With RPBE on rescaled r2SCAN geometries, we obtain for the Co-N pair (Co on Al's site and interstitial N) in aluminum (Fm-3m, No. 225) (108 atoms in the defect-free supercell) (remark: not checked against measurements; may not be converged with the k-mesh) a binding energy Eb in the most energetically favorable arrangement identified (positive values indicate attraction) of 0.008 eV.

Calculations on the W-F pair (W on Mo's site and F off-centre on a vacant Mo site) in Mo (Im-3m) (108-site supercell, 4.58 Å apart, on lattice sites 4.46 Å apart, sharing 1 host neighbour, F beside 5 Mo) with PBEsol on rescaled r2SCAN geometries (remark: the same calculation in r2SCAN missed its lab check on indium's pairs in Cu and Ag; may include binding to the vacancy beside F) yield a binding energy (positive for attraction) of 0.008 eV.

With PBEsol on rescaled r2SCAN geometries, we obtain for the Mo-O pair (Mo on Ru's site and interstitial O) in ruthenium (P63/mmc, No. 194) (96-site supercell, pair distance 1.92 Å, no shared host neighbors, O coordinated to 3 Ru) (remark: not checked against measurements) a binding energy (positive for attraction) of 0.483 eV.

Calculations on the Mg-Mg pair (Mg on Cu's site) in copper (Fm-3m, No. 225) (supercell of 108 sites, pair distance 4.39 Å, ideal sites 4.37 Å apart, 2 shared host neighbours) with PBEsol on rescaled r2SCAN geometries (remark: the same calculation in r2SCAN missed its lab check on indium's pairs in Cu and Ag) yield a binding energy (positive for attraction) of 0.005 eV.